Mn-Pd compound MnPd₇ (space group Fm3̄m)
functional: r2SCAN
magnetization M: 0.8 Bohr magnetons per atom